Computed values

crystal & space group & system & measured & method & remark & result \\
\hline
rhombohedral bismuth & - & (11-20) slab, 11.4 Å thick film & Bi (phase not stated): mean surface energy 0.501 J/m² (509 to 518 K) & r²SCAN+rVV10 & doubtful: it includes the strain energy of another functional's geometry & γ_surf 0.53 J/m^2 \\
NbP & P-6m2 & (11-20) surface, 6.6 Å film & - & DFT-LDA & doubtful: it includes the strain energy of another functional's geometry & γ_surf 2.70 J/m^2 \\
Si2CGe & Pmn21 & (100) surface, 6.7 Å film & - & r²SCAN & - & CBM depth below vacuum 4.56 eV \\
CrHf2CN2 & P3m1 & - & - & rSCAN & - & density of states within about 0.4 eV of the Fermi energy 0.160 states/eV per atom; degree of spin polarisation around EF -54.96 %; largest atomic spin magnetic moment 2.341 μB \\
Sb3GaSe4Te2 & - & two-dimensional crystal & - & BLYP & - & calculated E_gap 0.16 eV \\
NiCu2Al4 & R3m & neutral Ni-on-Al antisite (site 3 of 4), 28-atom cell & - & RPBE & - & density of states within about 0.4 eV of the Fermi energy 0.463 states/eV per atom \\
VPtNi & Imm2 & (010) slab, 5.5 Å thick film & - & GGA-PBE & - & nearest-neighbor distance averaged over all atoms 2.518 angstrom; film thickness (nucleus to nucleus) 3.695 angstrom; closest atom–atom distance 2.494 angstrom \\
Ga3AsSb2 & I-4m2 & (100) surface, 10.6 Å film & - & SCAN & - & E_vac − E_VBM 4.63 eV \\
zinc telluride & - & - & band gap 2.26 eV (cubic, 300 K) & r²SCAN+rVV10 & - & calculated max. energy gap near EF 1.907 eV; calculated occupied-unoccupied gap 1.907 eV \\
Li2Sn5 & P4/mbm & (100) surface, 15.2 Å film & - & GGA-PBEsol & - & nearest-neighbor distance averaged over all atoms 2.974 angstrom; film thickness (nucleus to nucleus) 13.89 angstrom; closest atom–atom distance 2.886 angstrom \\
orthorhombic Sb2Se3 & Pnma & neutral Sb vacancy (6-fold site), 40-atom cell, Sb-rich & - & PBE+D3 & doubtful: it includes the strain energy of another functional's geometry & energy of formation 2.73 eV \\
pyrite-type gold diantimonide & - & (001) slab, 13.3 Å thick film & bulk AuSb2 (Pa-3): band gap 0 eV (a metal, no gap) & PBE+D4 & - & calculated E_gap 0.00 eV \\